Computed values

Within PBEsol+SOC, tetragonal ordered Zr0.5Ti0.5GeSe in #99 (remark: doubtful: it includes the strain energy of another functional's geometry) is found to have a ΔHf of -0.99 eV per atom.
Within DFT-PBEsol, pyrite-type SiN2 (uniaxial strain ∥ [001]: +2.4%) is found to have a hole eff. mass (directional harmonic avg.) of 0.698 m0, an elastic strain energy of 8.522 meV per atom and a uniaxial stress (tension positive) of 15.26 GPa.
Within SCAN+rVV10, orthorhombic Al5GaP5As in #25 is found to have a computed direct band gap of 1.778 eV.
rhombohedral PtNi3S6 in #146 was studied in r²SCAN+rVV10, where its DOS within ~0.2 eV of EF equals 0.557 states/eV per atom.